monoclinic intermetallic NiPt₅Cu₄Ga₂ (C2/m), at 12 gigapascals / r2SCAN (remark: without LO-TO splitting) / highest zone-center phonon: 267 cm-1
cubic FrCsPb₂F₆ (francium cesium lead fluoride) (Fm3̄m), biaxial ε∥ = -0.8%, (111) plane / HSE06 (remark: without LO-TO splitting) / highest zone-center phonon: 417 cm-1
MgCuP (P4/nmm) / PET-MAD-S 1.6 (machine-learned potential) (remark: without LO-TO splitting) / highest zone-center phonon: 347 cm-1
rhombohedral intermetallic KSr₄ (R3̄m) / PET-OMAD-S (machine-learned potential) (remark: without LO-TO splitting) / highest zone-center phonon: 97 cm-1
tetragonal Ag₂GeMoN₄ (I4̄) / PBEsol (remark: without LO-TO splitting) / highest zone-center phonon: 899 cm-1
tetragonal intermetallic Ba₂Cu (I4/mmm) / PBEsol (remark: without LO-TO splitting) / highest zone-center phonon: 106 cm-1
orthorhombic RbCu₂VS₄ (rubidium copper vanadium sulfide) (Ama2) / HISS (remark: without LO-TO splitting) / highest zone-center phonon: 510 cm-1
NiSnO3 (R-3), -1.5% uniaxial strain along [11-20] / HSE06 (remark: without LO-TO splitting) / highest zone-center phonon: 655 cm-1
Zn3SbI3 (Pm) / r2SCAN (remark: without LO-TO splitting) / highest zone-center phonon: 244 cm-1
monoclinic InAl₃P₃As (Pm) / r2SCAN (remark: without LO-TO splitting) / highest zone-center phonon: 439 cm-1
orthorhombic intermetallic CuAu (Pmma) / r2SCAN (remark: without LO-TO splitting) / highest zone-center phonon: 195 cm-1
Ga2SbSe4 (I4/m), on the lattice of Ga2SbS4 / r2SCAN (remark: without LO-TO splitting) / highest zone-center phonon: 298 cm-1